ordered Hg0.5Zn0.5C2N2Se2 (I-4), B at the C position, 1/8 substitution by HSE06 (remark: doubtful: it relaxed to a cell whose proportions differ from the given one's by over 8%) => calculated largest energy gap near the Fermi level 2.285 eV, calculated HOMO-LUMO energy gap ΔEHL 1.226 eV, total spin moment per cell 1 Bohr magnetons, max. atomic spin moment ms 0.294 Bohr magnetons
TaNb2WC4 (R3m), (11-20) surface, 4.7 Å film by r2SCAN => mean NN distance 2.132 Å, extent of the slab's atomic coordinates along the surface normal 3.200 Å, closest atom–atom distance 2.062 Å
intermetallic Co3Pt (I4/mmm), neutral Pt vacancy, 32-atom supercell by PBEsol (remark: doubtful: it relaxed to a cell whose proportions differ from the given one's by over 8%) => near-Fermi-level density of states (DOS, window half-width ≈ 0.4 eV) 1.157 states/eV per atom, spin polarisation in the vicinity of the Fermi level -62.11 %, total spin moment per cell 44.22 Bohr magnetons, max. atomic spin moment ms 1.821 Bohr magnetons
SrAu6Si (strontium gold silicide) (R-3m) by r2SCAN => cell volume per atom 21.6 A^3/atom